r2SCAN gives Ti5C4O [No. 166] a lattice constant a of 3.058 Å, a lattice constant c of 37.43 Å, a density of 4.985 g/cm³ and a mean distance to the nearest neighbour of 2.122 Å.

TASK gives Cs2PtBi2 [No. 63] a calculated smallest direct gap of 1.322 eV.